one Ni atom filling a single Sc vacancy 4.9 Å beneath the Al/Sc-terminated (111) facet of Al3Sc by rev-vdW-DF2 -> Ni height above the topmost atoms of the clean surface -4.44 angstrom, displacement Δr of Ni from its nominal lattice site 0.79 angstrom, distance between Ni and the closest Al atom 2.42 angstrom, partial charge on Ni from Bader analysis -1.75 e, largest atomic displacement in the host lattice 0.21 angstrom
NH2-terminated α-cristobalite SiO2(101) (4.9 NH2/nm²), reaction NH2* + aniline → NHPh* + NH3, 1.63 nm² cell by HSE06-D3(BJ)//r2SCAN+rVV10 (remark: r2SCAN+rVV10 missed its lab check on barriers; the slab has a lower form; the surface is metastable, as it has a lower form) -> energy barrier with respect to the adsorbed state 1.58 eV, ETS − E(separated reactants) 0.80 eV
dissociative ionization of gas-phase BiH2 by electron impact to give BiH⁺ + H + 2e⁻ by PBE0-D3(BJ)//ωB97X-D3(BJ) (remark: not checked against measurements) -> Eth (thermochemical, 0 K) 10.24 eV
amorphous In2O3, O atom (bonded to 4 In; 3.43 Å from the defect) at an O vacancy (charge 0; the missing O was bonded to 3 In; nearest metals In at 1.7 Å, In at 2.1 Å, In at 2.3 Å, In at 3.3 Å and In at 4.0 Å) by HSE06 on r2SCAN geometries (remark: such values missed their lab check; a learned potential made the glass; the structure isn't a minimum in HSE06; it may ionize in a larger cell; the sign means little, as η is near 1) -> ¹⁷O quadrupole coupling constant (C_Q) 1.19 MHz
the reaction TiI4(g) + 2 Si2H6(g) → TiSi2(s) + 2 SiI2(g) + 6 H2(g) by optB88-vdW//rev-vdW-DF2 (remark: this method missed its lab check, putting depositions too far uphill) -> reaction energy (electronic) 2.54 eV, Gibbs free energy of reaction at 200 °C and 1 bar partial pressure of each gas -0.46 eV, Gibbs free energy of reaction at 300 °C and 1 bar partial pressure of each gas -1.02 eV, Gibbs free energy of reaction at 400 °C and 1 bar partial pressure of each gas -1.58 eV
the reaction AlBr* + H* → Al* + HBr* on Al-terminated γ-TiAl(110) by optB88-vdW//rev-vdW-DF2 (remark: the same calculation in rev-vdW-DF2 missed its lab check; only an estimate, as no saddle converged) -> ETS − EIS, with the reactants adsorbed separately as the initial state 2.53 eV
wurtzite BeO [P63mc], Hf on Be's site by HSE06 hybrid DFT (remark: a further charge may be stable) -> q_max (stable charge states) 2 e, lowest stable charge state -4 e
cubic copper (Cu) [Fm-3m], vacancy-trapped phosphorus, P next to 12 Cu by r2SCAN meta-GGA (remark: not checked against measurements) -> ZPE-uncorrected E_bind(P_i–vacancy) with attraction taken as positive 3.48 eV, ZPE-corrected binding energy of interstitial phosphorus to the vacancy (positive for attraction) 3.52 eV
SiO2 (amorphous, Si:OH = 6:1, model formula Si36O75H6), one CH4 molecule, at one cell's bottleneck, in a ring of 7 Si and 7 O atoms, centred 2.1 Å from the nearest atom of the undisturbed glass, closest contact H to O 2.04 Å, at the transition state by r2SCAN+rVV10 (remark: the glass is a bond-switching model; counted from a lower form of the glass; a lower path may be missing) -> harmonic vibrational frequency of the guest's 13th highest mode with the glass atoms frozen 350 1/cm, harmonic vibrational frequency of the guest's 14th highest mode with the glass atoms frozen 290 1/cm
gas-phase reaction SnH2Br2 → SnHBr2 + H by CCSD(T)//PBE0-D3(BJ) -> reaction enthalpy for bond cleavage at 298 K 299.5 kJ mol⁻¹
trigonal divanadium nitride (V2N) [P-31m], vacancy-mediated migration of Co, on V's site, paired with a vacancy of V by optB86b-vdW on r2SCAN geometries (remark: not checked against measurements) -> impurity–vacancy binding energy (positive if attractive) 0.48 eV
amorphous Ta2O5 with 4.7 OH per nm², reaction O-H* + MoCl5 → O-MoCl4* + HCl, 1.27 nm² cell by rev-vdW-DF2//r2SCAN+rVV10 (remark: not checked against measurements; one patch of a glass that a learned potential made; other bonds change too; the slab has a lower form) -> energy of the adsorbed products relative to the separated reactants -2.01 eV, ΔEr for non-interacting reactants going to non-interacting products -1.79 eV, desorption energy of the gaseous by-product 0.22 eV
3R-MoS2 [R3m], interstitial Fe by HSE06 hybrid DFT (remark: a lower state may be missing; this method missed its lab check on levels) -> ZPL (e⁻ capture at q = +2) 0.94 eV, lattice reorganization energy λ (e⁻ capture, initial q = +2) 0.02 eV, photoluminescence peak energy for radiative recombination of a conduction-band electron with the defect in charge state +2 0.92 eV, free-to-bound emission linewidth at 300 K (electron capture in charge state +2) 0.08 eV
electron-impact dissociative attachment of SiF(NH3) gas forming Si(NH3) and F⁻ by PBE0-D3(BJ)//ωB97X-D3(BJ) (remark: not checked against measurements) -> Eth (thermochemical, 0 K) 2.52 eV
phosphosilicate glass with one P to eight Si (modelled as Si32P4O74), one Kr atom by r2SCAN+rVV10 (remark: not checked against measurements; the glass is a bond-switching model) -> solution energy at the most stable site (relative to the free gas, negative if bound, median of 5 cells) -0.26 eV, zero-point-corrected solution energy at the lowest-energy site (gas-phase reference, negative when bound, median over 5 cells) -0.25 eV
asymmetric 51.7° grain boundary (6 -8 5)/(2 0 -1) (Σ25) in fcc Rh by r2SCAN meta-GGA (remark: not checked against measurements) -> γGB 1.52 J/m^2
H at an interstitial site in amorphous In-Ga-Zn oxide (In:Ga:Zn = 3:1:1 at. ratio), 168-atom sample no. 3, Fermi level at the conduction band minimum, against ½H2 by r2SCAN meta-GGA (remark: a learned potential made the glass; not checked against measurements; the trap may ionise in a larger cell; includes a lasting rearrangement of the glass) -> lowest formation energy over all sites for a hydroxyl next to two trapped electrons at charge -1 0.25 eV
Mo(C6H6)2/O3 thermal ALD process for Mo on Mo(110), doses: 10 Pa for 2 s then 100 Pa for 10 s, with 5 s purges by a mean-field microkinetic model on RPBE//rev-vdW-DF2 (worse than guessing on published processes) (remark: this model missed its lab check; the model has no sink for the precursor's carbon, so any that stays limits growth; saturation is unsure, as dense layers rebuild the surface; self-limited growth) -> net areal density of Mo atoms added per cycle at 200 °C 14 atoms/nm²
gas-phase dissociation WCl5(OMe2) → WCl5 + Me2O by B2GP-PLYP-D3(BJ)//ωB97X-D3(BJ) (remark: not checked against measurements) -> bond dissociation energy at 0 K 0.90 eV
gas-phase dissociative electron attachment e⁻ + (CH2SiCl2)2 → C2H3Cl4Si2 (SMILES Cl[Si]1(Cl)[CH][Si](Cl)(Cl)C1) + H⁻, parent molecule: 1,1,3,3-tetrachloro-1,3-disilacyclobutane by CCSD(T)//ωB97X-D3(BJ) (remark: not checked against measurements) -> Eth (thermochemical, 0 K) 3.51 eV
gaseous Si(CF3)2⁺, doublet, rearranged, cation of: bis(trifluoromethyl)silicon by ωB97X-D3(BJ) -> smallest Si–C separation 1.806 angstrom
In-Ga-Zn oxide (amorphous, 10:1:1 metal atomic ratio), O atom (neighbours Ga at 1.92 Å (which has 5 O), In at 2.15 Å (4 O), In at 2.16 Å (6 O), In at 2.31 Å (6 O); 2.29 Å from the defect) at an O vacancy holding one H (charge +1; as H on metal; the missing O was bonded to 3 In; nearest metals In at 1.9 Å, In at 2.2 Å, In at 2.8 Å, In at 3.3 Å and In at 3.6 Å) by LAK on r2SCAN geometries (remark: such values missed their lab check; a learned potential made the glass) -> ¹⁷O quadrupole coupling constant (C_Q) -1.32 MHz, ηQ 0.49
Pd5CdP [P4/mmm], r2SCAN structure by r2SCAN with spin–orbit coupling -> ρλ along the a axis at constant λ 17.8 ×10⁻¹⁶ Ω m², c-axis ρ₀λ figure of merit in the constant-mean-free-path approximation 13.1 ×10⁻¹⁶ Ω m², product of bulk resistivity and electron mean free path ρ0λ (constant λ, conductivity averaged over directions) 15.9 ×10⁻¹⁶ Ω m²
wurtzite gallium mononitride [P63mc], F_N–V_Ga complex, net spin 2 μB at charge +1 and 1 μB at charge 0 by HSE06 hybrid DFT (remark: the spin is unsure) -> generalised configuration coordinate offset ΔQ between the +1 and 0 charge states 1.76 amu^½ Å, largest shift in atomic position between the relaxed +1 and 0 charge states 0.13 angstrom